transition-state theory on optB88-vdW//r2SCAN+rVV10 run on bare W(110), reaction [C4H9S]* + Zr(NMe2)4 → NMe2* + [C4H9S]Zr(NMe2)3 (Zr(NMe2)4 = tetrakis(dimethylamido)zirconium) at a full inhibitor layer of butanethiol (bound by BuSH → C4H9S* + ½ H2; 6.1 per nm²), less one molecule per cell,, 1.48 nm² cell, gas at 10 Pa (remark: not checked against measurements; from a constrained structure, not a true saddle; the final products' energy is unknown; the reference layer relaxed to a lower form; with estimated vibrations) finished: log10(net TOF / s⁻¹) at 150 °C, without competing reactions = -62.1, log10(net TOF / s⁻¹) at 250 °C, without competing reactions = -51.6, log10(net TOF / s⁻¹) at 350 °C, without competing reactions = -44.4
transition-state theory on ωB97M-V//r2SCAN+rVV10 run on amorphous HfO2 with 6.7 F per nm², reaction [C2H6N]* + MoO2Cl2 → Cl* + [C2H6N]MoO2Cl at a full inhibitor layer of (dimethylamino)trimethylsilane (bound by SiMe3(NMe2) + F* → C2H6N* + SiC3H9F; 2.5 per nm²), 1.19 nm² cell, gas at 10 Pa (remark: not checked against measurements; from a constrained structure, not a true saddle; one patch of a glass that a learned potential made; the slab has a lower form; with estimated vibrations) finished: log10(net TOF / s⁻¹) at 250 °C, without competing reactions = -0.5, log10(net TOF / s⁻¹) at 400 °C, without competing reactions = -0.6, log10(net TOF / s⁻¹) at 550 °C, without competing reactions = -0.6
r2SCAN+rVV10 run on clean TiN(100), bis(ethylcyclopentadienyl)ruthenium adsorbed on a full inhibitor layer of octylphosphonic acid (bound by OctPO3H2 → PC8H18O3* + ½ H2; 5.0 per nm²), less one molecule per cell,, in-plane cell area 1.78 nm² (remark: its electronic state is in doubt) finished: shortest C–H distance between the molecule and an inhibitor (C in the molecule, H in the inhibitor) = 2.54 Å, height of the precursor's Ru relative to the undisturbed layer's topmost non-H atom = 2.3 Å, adsorbate net charge from Bader analysis = 0.02 e
transition-state theory on ωB97M-V//r2SCAN+rVV10 run on amorphous SiO2 surface with an OH density of 4.1 nm⁻², reaction [C8H17O3P]H* + MoO2Cl2 → [C8H17O3P]MoO2Cl* + HCl at a full inhibitor layer of octylphosphonic acid (bound by OctPO3H2 + OH* → PC8H18O3* + H2O; 4.1 per nm²), 1.45 nm² supercell, gas pressure 10 Pa (remark: not checked against measurements; a chelated product may be lower; an unconfirmed saddle; one patch of a glass that a learned potential made; the slab has a lower form; with estimated vibrations) finished: log10 k_r (reverse reaction, k_r in s⁻¹) at 400 °C = 10.9